DFT results

PBE0-D3(BJ)//ωB97X-D3(BJ) run on the gas-phase dissociative ionization e⁻ + SeH(NMe2) → SeH⁺ + NMe2 + 2 e⁻ (remark: not checked against measurements) finished: thermochemical threshold energy at 0 K = 11.73 eV
DFT-r2SCAN run on beta-Ga2O3 [C2/m], vacancy of O next to a vacancy of O, charge +2, on the O site with 3 Ga at 1.84 to 1.94 Å (remark: the vacancy's electrons may be shared out unevenly) finished: Bader charge of Ga (one atom 1.3 Å from the defect's centre) = 1.06 e, Bader charge of Ga (one atom 2.2 Å from the defect's centre) = 1.54 e, Bader charge of O (mean over 2 atoms 2.4 Å from the defect's centre) = -1.29 e, Bader charge of Ga (one atom 2.6 Å from the defect's centre) = 1.94 e, Bader charge of O (one atom 3.0 Å from the defect's centre) = -1.28 e, Bader charge of O (one atom 3.3 Å from the defect's centre) = -1.29 e
LAK on r²SCAN geometries run on amorphous 5:1:3 indium-gallium-zinc oxide, O atom (neighbours Ga at 1.95 Å (which has 4 O), In at 2.10 Å (6 O), In at 2.12 Å (6 O); 3.27 Å from the defect) at an O vacancy (charge 0; the missing O was bonded to 1 Ga and 2 Zn; nearest metals Ga at 1.6 Å, Zn at 1.7 Å, Zn at 1.7 Å, Zn at 3.0 Å and Zn at 3.2 Å) (remark: such values missed their lab check; a learned potential made the glass; the sign means little, as η is near 1) finished: quadrupole coupling C_Q of ¹⁷O = -4.12 MHz, field-gradient asymmetry η = 0.83
r²SCAN+rVV10 run on low-cristobalite SiO2(101) (single-silanol coverage: 4.9 nm⁻²), gain peak (mostly the O-H stretch of hydrogen-bonded OH bonded to Si) in the infrared difference spectrum (after less before, reacting groups only, field normal to the surface, 20 cm-1 line width) of the step O-H* + Ru(EtCp)(dmpd) → O-Ru(EtCp)* + Hdmpd (dmpd = 2,4-dimethylpentadienyl), cell covering 1.6 square nanometres (remark: such values missed their lab check in r2SCAN+rVV10; the product may have lower forms) finished: harmonic wavenumber = 3506 cm-1
LAK on r²SCAN geometries run on amorphous InGaZnO4, O atom (bonded to 1 In and 2 Ga; 3.81 Å from the defect) at an O vacancy holding two H (charge 0; as one H on metal and a hydroxyl; the missing O was bonded to 3 In; nearest metals In at 2.0 Å, In at 2.1 Å, In at 2.3 Å, Zn at 3.0 Å and Zn at 3.2 Å) (remark: such values missed their lab check; a learned potential made the glass; it may ionize in a larger cell; includes a lasting rearrangement of the glass) finished: quadrupole coupling C_Q of ¹⁷O = 5.28 MHz
RPBE on rescaled rev-vdW-DF2 geometries run on N in place of one Ta atom 4.2 Å below the Si-terminated TaSi2(10-12) surface, N relaxes off the site (remark: the same calculation in rev-vdW-DF2 missed its lab check on pure metals) finished: substitution energy (N taken from gaseous NH3 minus 3/2 H2, Ta returned to solid Ta) = 5.26 eV
B3LYP-D4/C-PCM run on the second transition state in the aqueous cleavage of the Sc-N bond of Sc(OH)2(H2O)-NHSc(OH)2(H2O) (a cluster model of ScN) by F⁻, 3 further explicit waters, etchant at 1 mol/L, a path on which the metal first binds the new group; at this point: Sc-N breaks and H transfer finished: Sc-N distance (bond to the leaving group) = 2.865 Å, magnitude of the imaginary frequency = 148 cm-1
HSE06 on r²SCAN geometries run on amorphous 3:1:2 indium-gallium-zinc oxide, Ga atom (neighbours O at 1.81, 1.83, 1.86 and 1.94 Å; nearest metal In at 2.98 Å; 5.4 Å from the defect) at an O vacancy holding one H (charge 0; as H on metal; the missing O was bonded to 3 In; nearest metals In at 2.0 Å, In at 2.2 Å, In at 2.4 Å, Zn at 3.4 Å and Zn at 3.5 Å) (remark: not checked against measurements; a learned potential made the glass; it may ionize in a larger cell; this method's Ga and In couplings were 30 to 70% too small in two measured radicals; the isotropic part lacks core polarization; this form is never the stable one in HSE06) finished: isotropic ⁶⁹Ga hyperfine coupling = 113 MHz, principal ⁶⁹Ga hyperfine value (smallest in size) = 110 MHz, principal ⁶⁹Ga hyperfine value (middle in size) = 110 MHz, principal ⁶⁹Ga hyperfine value (largest in size) = 120 MHz
DFT-PBEsol run on Ni-site Cl at the [1-10] symmetric tilt Σ3 (111) grain boundary in CsCl-type NiAl, solute coverage of one atom per 0.57 nm² (remark: not checked against measurements) finished: Rice-Wang change in the work of separation per solute atom (negative if embrittling) (solute at its most stable site on either fracture surface) = -4.15 eV
r²SCAN+rVV10 run on one Zr atom on suspended single-layer 1H-MoS2 with a vacancy cluster of one Mo plus three nearest-neighbour S atoms, cut from the top face (remark: this method missed its lab check) finished: binding energy (at its deepest site, against the free atom, positive if bound) = 8.27 eV, energy relative to bulk Zr (at its deepest site) = -2.31 eV, energy relative to an adatom on the pristine sheet (at its deepest site) = -5.31 eV
scalar-relativistic LDA run on an isolated pair of neutral Mn and Zr atoms, lowest electronic state found, classical scattering by the repulsive part of the potential, by centre-of-mass energy (remark: not checked against measurements) finished: momentum-transfer cross section (at 100 eV) = 3.48 Å², momentum-transfer cross section (at 300 eV) = 2.31 Å², momentum-transfer cross section (at 1000 eV) = 1.33 Å², momentum-transfer cross section (at 3000 eV) = 0.683 Å²
ωB97M-V//ωB97X-D3(BJ) run on gaseous Ni(CO)2(thf), name: dicarbonyl(tetrahydrofuran)nickel finished: C 2p share of the extra electron's orbital in the fragmented anion = 65 %, O 2p share of the extra electron's orbital in the fragmented anion = 22 %, share of the extra electron's orbital in the fragmented anion that lies outside the free atoms' occupied shells = 13 %, root-mean-square radius of the extra electron's orbital in the fragmented anion = 2.4 Å
r²SCAN+rVV10//rev-vdW-DF2 run on elementary step CHCHC(CCH)CHC* + * → CHCC(CH)CHC* + CH* on Ru(10-15) (remark: not checked against measurements) finished: reaction energy (each species adsorbed separately) = -0.12 eV
r²SCAN molecular dynamics run on silicon (100) (clean p(2×2) buckled-dimer starting surface, added chlorine coverage 10.2 nm⁻²), one impact of a neutral 25 eV Ar atom, incidence ⊥ surface, Cl 1.95 Å off the incident axis at depth 1.1 Å, Si 1.75 Å off it at depth 4.3 Å, slab T = 0 K, depth from the top host atom (+ below, − above) (remark: one trajectory, not a mean) finished: distance from the projectile to its nearest atom (at 39.2 fs) = 2.60 Å, distance from the projectile to its nearest atom (at 46.1 fs) = 2.31 Å, distance from the projectile to its nearest atom (at 68.2 fs) = 1.84 Å, distance from the projectile to its nearest atom (at 76.8 fs) = 1.92 Å, distance from the projectile to its nearest atom (at 233.4 fs) = 2.81 Å, distance from the projectile to its nearest atom (at 380.4 fs) = 2.99 Å
scalar-relativistic PBE0 run on an isolated pair of neutral He and Hf atoms, lowest electronic state found, relative to the separate atoms (remark: not checked against measurements) finished: interaction energy (0.1 Å apart) = 8957.7 eV, interaction energy (0.125 Å apart) = 6135.8 eV, interaction energy (0.15 Å apart) = 4400.4 eV, interaction energy (0.2 Å apart) = 2448.0 eV, interaction energy (0.25 Å apart) = 1479.4 eV, interaction energy (0.3 Å apart) = 959.9 eV
ωB97M-V//ωB97X-D3(BJ) run on gas-phase electron-impact dissociative ionization Ga(NH2)3 + e⁻ → NH2⁺ + Ga(NH2)2 + 2e⁻ (remark: not checked against measurements) finished: thermochemical threshold energy at 0 K = 14.93 eV
optB88-vdW//r²SCAN+rVV10 run on amorphous HfO2 with 6.7 OH/nm², reaction C6H15OSi* + H* → C6H16OSi at a full inhibitor layer of butyl(dimethylamino)dimethylsilane (bound by SiMe2(nBu)(NMe2) + H* → SiC6H15* + C2H7N; 2.5 per nm²), cell footprint 1.19 nm² (remark: r2SCAN+rVV10 missed its lab check on layers' densities and losses; one patch of a glass that a learned potential made; other bonds change too) finished: reaction energy (to the separated products) = 1.76 eV, desorption energy of the gaseous product = 1.58 eV
PBE0-D3(BJ)//ωB97X-D3(BJ) run on gas-phase dissociative ionization e⁻ + AlMe3(CO) → AlMe3 + CO⁺ + 2 e⁻ (remark: not checked against measurements) finished: thermochemical threshold energy at 0 K = 14.32 eV
LAK on r²SCAN geometries run on amorphous 10:1:1 indium-gallium-zinc oxide, In atom (bonded to 6 O at 2.04 to 2.52 Å), sample 3, generated by quenching, no defect introduced (remark: such values missed their lab check, which had only other elements; a learned potential made the glass) finished: quadrupole coupling C_Q of ¹¹⁵In = -338 MHz
ωB97M-V//r²SCAN+rVV10 run on AlMe3 adsorbed on β-Si3N4(10-10) with 4.5 NH2 and 4.5 NH per nm², molecularly adsorbed at 0.76 per nm² (remark: not checked against measurements) finished: adsorption energy (against half a free Al2Me6 molecule) = -1.14 eV
DFT-r2SCAN run on GaN [P63mc], slip by 1/3[-12-10] on (10-10), between atomic planes 1.86 Å apart, under 3% tensile strain along the plane's normal, counting the work against that constant stress finished: slip vector length = 3.184 Å
r²SCAN-D4/SMD//B3LYP-D4 run on Ge–H bond-breaking reaction of Ge(SiH3)(OH)2–H, a cluster model for SiGe, with HF2⁻(aq), plus 3 explicit H2O, etchant conc. 1 M, proceeding associatively (remark: this method missed its lab check) finished: Gibbs energy of the reactant complex relative to the separated reactants (25 °C) = 9.6 kJ/mol, Gibbs energy of the first transition state relative to the separated reactants (Ge-F forms and H transfer, 25 °C) = 39.3 kJ/mol, Gibbs energy of the intermediate relative to the separated reactants (adduct, 25 °C) = 30.4 kJ/mol, Gibbs energy of the second transition state relative to the separated reactants (Ge-H breaks and H transfer, 25 °C) = 86.2 kJ/mol, Gibbs energy of the product complex relative to the separated reactants (25 °C) = -28.2 kJ/mol
ωB97M-V on a saddle from the learned potential OrbMol-v2 run on vapor-phase conversion of CuCl into CuH(OH)Cl via H2O oxidative addition (remark: not checked against measurements; DFT didn't confirm this saddle) finished: transition-state electronic energy relative to the separated reactants (singlet path) = 134.3 kJ/mol
r²SCAN on HSE06 geometries run on anatase TiO2, Cu substituting for Ti (Cu_Ti), charge 0, spin 3/2, about C2v symmetry, nucleus: Ti with 6 O at 1.81 to 2.10 Å, 3.15 Å from the atom with the most spin, mean of 2 alike (remark: hardly checked against measurements for such a metal; a lower, rearranged state exists; in a test radical the isotropic part was over 25% off the all-electron value) finished: isotropic ⁴⁷Ti hyperfine coupling a = 2.14 MHz, axial ⁴⁷Ti hyperfine coupling b (A∥ = a + 2b) = -0.16 MHz